{"formula": "wurtzite AlN with Y on 33.3% of the cation sites", "case": "(0001) film at +2% biaxial strain, one quasi-random Al32Y16N48 cell, uniform polarization reversal through the layered hexagonal structure", "xc": "LDA", "remark": "not checked against measurements", "transition-state energy for polarization switching, relative to the initial polar state [meV per formula unit]": 201.6, "ΔE(reversed − initial), same dopant site occupancy [meV per formula unit]": 0.8}
{"formula": "GaN (wurtzite), In content 16.7% of cation sites", "case": "film orientation (0001), -1% biaxial strain, single quasi-random Ga40In8N48 supercell, lowest unconstrained path located for switching 48 formula units", "xc": "r2SCAN+rVV10", "remark": "not checked against measurements", "transition-state energy for polarization switching, relative to the initial polar state [meV per formula unit]": 123.6}
{"formula": "wurtzite GaN with Mg on 4.17% of the cation sites and Ge on 4.17% of the cation sites", "case": "stress-free, one quasi-random Ga44Mg2Ge2N48 cell, lowest unconstrained path found for polarization reversal in 48 formula units", "xc": "LDA", "remark": "not checked against measurements", "transition-state energy for polarization switching, relative to the initial polar state [meV per formula unit]": 115.8}
{"formula": "Er-doped polar orthorhombic Hf0.5Zr0.5O2 (Pca2₁) with Er on 6.25% of cation sites and charge-compensating vacancies on 1.56% of O sites", "case": "-2% biaxially strained (111) film, disorder represented by a single Hf15Zr15Er2O63 SQS, concerted polarization flip along the tetragonal pathway", "xc": "PBEsol", "remark": "not checked against measurements", "transition-state energy for polarization switching, relative to the initial polar state [meV per formula unit]": 40.9, "ΔE(reversed − initial), same dopant site occupancy [meV per formula unit]": 16.4, "half the switched polarization along c [μC/cm2]": 52.6}